Simulation summary

| Crystal | Method | Interfacial energy per unit area (γ_int) [J/m^2] |
|---|---|---|
| Hf3Si2 on Si(001), with segregated Te | r2SCAN meta-GGA | 1.18 |